Simulation summary

We ran HSE on LaRuIrAsP (No. 21) (remark: doubtful: it includes the strain energy of another functional's geometry) and found that its energy per atom referenced to the C2221 atomic arrangement is 6.977 meV per atom.